Computed values

[r2SCAN+D3(BJ)-ATM] zirconium palladium hydride Zr₂PdH₂ [I4/mmm], (100) facet, 6.3 Å film: E_vac − E_F = 3.9 eV
[HSE06] strontium magnesium gallium germanide SrMgGaGe₂ [I4̄m2], neutral point defect Mg(Ga), 25-atom cell, from the pure elements (remark: doubtful: it includes the strain energy of another functional's geometry): formation enthalpy = -0.2 eV
[optB86b-vdW] hafnium silicide Hf₂Si [I4/mcm], point defect Be(Si), 1 in 8: density of electronic states g(E) within roughly 0.4 eV on either side of the Fermi level = 0.640 states/eV per atom
[HSE06] TiNi₂Al intermetallic [P6₃/mmc], point defect Tl(Al), 1 in 8: substitutional energy = 2.2 eV